Simulation summary

Y<sub>10</sub>O<sub>21</sub> (space group P1)
functional: r²SCAN+rVV10
calculated VBM–CBM gap: 3.95 eV

Re<sub>5</sub>In<sub>3</sub>Rb<sub>2</sub>O<sub>20</sub> (space group C2/c)
functional: r2SCAN meta-GGA
bulk modulus K: 19 GPa

NbY<sub>3</sub>O<sub>7</sub> (space group C222<sub>1</sub>), start: r²SCAN
functional: GW (G0W0 from r²SCAN)
calculated VBM–CBM gap: 5.00 eV

Sn<sub>2</sub>Zn<sub>7</sub>MgPb<sub>2</sub>O<sub>8</sub> (001) (space group P1)
functional: r²SCAN+rVV10
surface energy σ: 0.37 J/m^2

Ta4NbWRe4 (space group I4/mmm)
functional: r2SCAN meta-GGA
calculated VBM–CBM gap: 0.00 eV

AlGa<sub>2</sub>N<sub>3</sub> (100) (space group I-4m2)
functional: r2SCAN meta-GGA
surface energy σ: 2.19 J/m^2

Ca7Ag24BeF48 (space group Cm)
functional: r2SCAN meta-GGA
remark: the magnetic order is undecided
maximum local magnetic moment: 0.48 μB
magnetic polarization J: 0.08 T
FM stabilisation energy against the most favourable competing order: -1 meV per magnetic atom

VWMn2Fe2AlSi (space group P-4m2)
functional: r2SCAN meta-GGA
rigidity modulus: 164 GPa
Young's modulus of elasticity: 409 GPa

ThSiPO<sub>2</sub>N<sub>3</sub> (space group P2<sub>1</sub>/c)
functional: r2SCAN meta-GGA
rigidity modulus: 88 GPa
Young's modulus of elasticity: 225 GPa

Cu<sub>4</sub>Ru<sub>2</sub>Ba<sub>2</sub>As<sub>5</sub> (105) (space group I4/mmm)
functional: r2SCAN meta-GGA
surface energy σ: 0.82 J/m^2

ZnCd<sub>2</sub>Se<sub>2</sub>S (space group Cmc2<sub>1</sub>)
functional: the study of doping limits (r²SCAN, against HSE06's band edges)
E<sub>C</sub> − E<sub>F</sub> at the n-type doping limit: -0.64 eV
E<sub>F</sub> − E<sub>V</sub> at the p-type doping limit: -0.29 eV

La2NiCu2 (space group Cmcm), (010) surface
functional: RPBE
remark: on (010), next to La and Ni
RPBE energy barrier for dissociative chemisorption of N<sub>2</sub>(g): 0.14 eV
dissociation barrier of adsorbed N<sub>2</sub> (RPBE): 1.03 eV
DFT-RPBE transition state energy for dissociative chemisorption of N<sub>2</sub>: 0.14 eV
dissociative chemisorption energy of N<sub>2</sub> with fragments on neighbouring sites at the RPBE level: -1.66 eV